Computed values

We ran r2SCAN+rVV10 on Rb3Au4 (space group R-3m) and found that its E_form is -0.18 eV per atom.
We ran PBEsol on AlInPt (space group R-3m, no. 166) and found that its ρ_calc is 9.65 g/cm³ and its DOS at EF is 0.38 per eV per atom.
When PtLiH (space group P-6m2, no. 187) is calculated with r2SCAN, the electron-phonon resistivity at 300 K along the direction of highest conductivity is 3.52 μΩ·cm, the resistivity anisotropy ρ_max/ρ_min is 25.42, the phonon-limited resistivity at 77 K from the Ziman formula (r2SCAN) is 0.95 μΩ·cm, the r2SCAN relative temperature coefficient of the electron-phonon resistivity, d(ln ρ)/dT, at 300 K is 0.357 % per K, the r2SCAN Drude scattering time τ at 300 K is 25.8 fs and the unscreened plasma frequency ωp from the r²SCAN functional is 6.06 eV.
When AgNb4Hf3 (space group P4/mmm, no. 123) is calculated with isotropic Eliashberg theory in PBEsol, the Tc (isotropic Migdal–Eliashberg) is 6.6 K.
We ran r2SCAN on BaZnO2 (space group I-42d) and found that its ρ_calc is 6.19 g/cm³, its energy relative to the most stable decomposition products is 92 meV atom⁻¹ and its cohesive energy (E_coh) is 4.47 eV per atom.
We ran linear response in PBEsol on ThAuSi (space group I41md) and found that its electron-phonon interaction constant λ is 0.70.
We ran r2SCAN+rVV10 on InRbO2 (space group R-3m, no. 166) and found that its volume per atom is 15.3 Å³/atom.
We ran r2SCAN on PaNdO4 (space group P4/mmm, no. 123) and found that its high-frequency dielectric constant ε∞ is 5.11, its lowest optical phonon frequency at Γ is 118 cm^-1, its highest phonon frequency at Γ with the non-analytical term correction is 621 cm^-1 and its average frequency of the IR-active modes is 216 cm^-1.
We ran r2SCAN on NaLi2Sb (space group R3m) and found that its ρ_calc is 3.23 g/cm³, its energy relative to the most stable decomposition products is 56 meV atom⁻¹ and its cohesive energy (E_coh) is 2.34 eV per atom.
When MgBiBa2O6 (space group Fm-3m, no. 225) is calculated with r2SCAN, the volume per atom is 14.5 Å³/atom.
We ran r2SCAN+rVV10 on Tl2TeS2 (space group Cmc21, no. 36) and found that its ρ_calc is 7.03 g/cm³, its energy relative to the most stable decomposition products is 24 meV atom⁻¹ and its cohesive energy (E_coh) is 2.95 eV per atom.
When Mg2SrGe2O7 (space group Cmcm, no. 63) is calculated with r2SCAN, the E_form is -2.50 eV per atom.
We ran r2SCAN+rVV10 on MgCsSb (space group P63/mmc, no. 194) and found that its volume per atom is 40.3 Å³/atom.
We ran r2SCAN on Li2LaSbS4 (space group C2) and found that its E_form is -1.43 eV per atom.
When BaSbSe2I (space group Pnma, no. 62) is calculated with r2SCAN+rVV10, the volume per atom is 33.2 Å³/atom.
When IrNaCs2F6 (space group Fm-3m, no. 225) is calculated with r2SCAN+rVV10, the calculated electronic band gap is 2.86 eV.
When La2CaTe4 (space group I-42d, no. 122) is calculated with r2SCAN+rVV10, the volume per atom is 32.0 Å³/atom.
We ran r2SCAN on YSBr (space group Pmmn, no. 59) and found that its electron effective mass m* is 0.99 mₑ.
When Na2S4O6·2H2O (space group C2, no. 5) is calculated with r2SCAN, the high-frequency dielectric constant ε∞ is 2.54, the lowest optical phonon frequency at Γ is 64 cm^-1, the highest phonon frequency at Γ with the non-analytical term correction is 3734 cm^-1 and the average frequency of the IR-active modes is 159 cm^-1.
We ran r2SCAN on MnP-type iridium monosilicide (space group Pnma, no. 62) and found that its E_form is -0.74 eV per atom. Experiment gives it a formation enthalpy of -128 kJ/mol (298 K).
We ran r2SCAN on Zr3KC2O2 (space group R-3m, no. 166) and found that its line resistivity at 8 nm linewidth and 300 K (square cross-section, r2SCAN) is 27.3 μΩ·cm.
We ran r2SCAN on Th2K2P3F (space group R3m, no. 160) and found that its calculated electronic band gap is 1.29 eV.
When Ti2PoO6 (space group P-31m, no. 162) is calculated with r2SCAN, of the electrons alone, at long wavelengths, the optical refractive index is 2.663 and the birefringence δ is 0.060.
When KSbBr2F2 (space group P2/c, no. 13) is calculated with HSE06, the calculated electronic band gap is 4.17 eV.